Simulation summary

When Co2Ni2GeSi3 (space group Pm) is calculated with PET-OMat-S (machine-learned potential), the modulus of rigidity (Hill average) is 68.94 GPa, the polycrystalline Young's modulus (Hill) is 182.0 GPa, the max. Γ phonon freq. (computed cell) is 405.3 cm-1, the Hill-averaged Poisson ratio is 0.320, the longitudinal wave speed cL in a polycrystal is 6.274 km s⁻¹ and the polycrystalline shear wave velocity is 3.229 km s⁻¹. When CuInSSe (space group R3m, rhombohedral) is calculated with GGA-PBE (remark: doubtful), the modulus of rigidity (Hill average) is 19.07 GPa, the polycrystalline Young's modulus (Hill) is 50.78 GPa, the C11 is 91.95 GPa, the C12 is 44.87 GPa, the C13 is 25.99 GPa and the C33 is 78.72 GPa. When ordered SnS1.5Te0.25Se0.25 (space group Pm, monoclinic) is calculated with PBE+D3(BJ) (remark: doubtful), the modulus of rigidity (Hill average) is 18.46 GPa, the polycrystalline Young's modulus (Hill) is 45.75 GPa and the Hill-averaged Poisson ratio is 0.239. When zinc silicon nitride (space group R3m, rhombohedral) is calculated with MACE-MPA-0 (machine-learned potential), the modulus of rigidity (Hill average) is 86.74 GPa, the polycrystalline Young's modulus (Hill) is 221.0 GPa, the C11 is 294.4 GPa, the C12 is 105.5 GPa, the C13 is 75.35 GPa and the C33 is 367.8 GPa. When Zn5HgS4Se2 (space group Cm, monoclinic) is calculated with Stillinger-Weber (force field), the modulus of rigidity (Hill average) is 29.75 GPa, the polycrystalline Young's modulus (Hill) is 79.23 GPa, the max. Γ phonon freq. (computed cell) is 444.9 cm-1 and the excess enthalpy over a mechanical mixture of Cm Hg3S2Se and Cm Zn3S2Se is 3.366 meV per atom. When ordered Ba0.5Sr0.5Hf0.5Ti0.5O3 (space group F-43m, cubic) is calculated with SevenNet-l3i5 (machine-learned potential), the modulus of rigidity (Hill average) is 93.64 GPa, the polycrystalline Young's modulus (Hill) is 235.6 GPa, the max. Γ phonon freq. (computed cell) is 787.7 cm-1, the Hill-averaged Poisson ratio is 0.258, the longitudinal wave speed cL in a polycrystal is 6.551 km s⁻¹ and the polycrystalline shear wave velocity is 3.741 km s⁻¹. We ran PET-OMat-S (machine-learned potential) on intermetallic Zr2PtNi (space group Amm2, orthorhombic) and found that its modulus of rigidity (Hill average) is 42.87 GPa, its polycrystalline Young's modulus (Hill) is 117.5 GPa, its Hill-averaged Poisson ratio is 0.370, its longitudinal wave speed cL in a polycrystal is 4.558 km s⁻¹, its polycrystalline shear wave velocity is 2.072 km s⁻¹ and its Debye temperature from elastic constants is 264.7 K. We ran MACE-MPA-0 (machine-learned potential) on Zr2RuPtNi2Si4 (space group C222, orthorhombic) and found that its modulus of rigidity (Hill average) is 76.84 GPa, its polycrystalline Young's modulus (Hill) is 202.3 GPa, its max. Γ phonon freq. (computed cell) is 460.6 cm-1 and its excess enthalpy over a mechanical mixture of I-4m2 ZrRuNiSi2 and I-4m2 ZrPtNiSi2 is 1.507 meV per atom. We ran PET-MAD-S 1.6 (machine-learned potential) on Ba4BiSb (barium bismuth antimonide) (space group I4mm, tetragonal) and found that its modulus of rigidity (Hill average) is 16.72 GPa, its polycrystalline Young's modulus (Hill) is 40.90 GPa, its C11 is 45.70 GPa, its C12 is 8.54 GPa, its C13 is 13.65 GPa and its C33 is 61.82 GPa. We ran MACE-MPA-0 (machine-learned potential) on ScInO3 (space group Pna21) and found that its modulus of rigidity (Hill average) is 73.92 GPa, its polycrystalline Young's modulus (Hill) is 192.6 GPa, its max. Γ phonon freq. (computed cell) is 598.7 cm-1, its excess enthalpy over a mechanical mixture of Pbcn In2O3 and Pbcn Sc2O3 is 17.84 meV per atom, its Hill-averaged Poisson ratio is 0.303 and its longitudinal wave speed cL in a polycrystal is 6.797 km s⁻¹. We ran PET-OMat-S (machine-learned potential) on intermetallic MnCo3 (space group Pm-3m, cubic) and found that its modulus of rigidity (Hill average) is 144.3 GPa, its polycrystalline Young's modulus (Hill) is 302.9 GPa, its ΔE_mix vs. Fm-3m Mn and Fm-3m Co is 29.99 meV per atom, its Hill-averaged Poisson ratio is 0.050, its longitudinal wave speed cL in a polycrystal is 5.719 km s⁻¹ and its polycrystalline shear wave velocity is 3.937 km s⁻¹. We ran SevenNet-l3i5 (machine-learned potential) on Zr3GeO8 (space group P2/m, monoclinic) and found that its modulus of rigidity (Hill average) is 87.49 GPa, its polycrystalline Young's modulus (Hill) is 228.8 GPa and its max. Γ phonon freq. (computed cell) is 742.8 cm-1.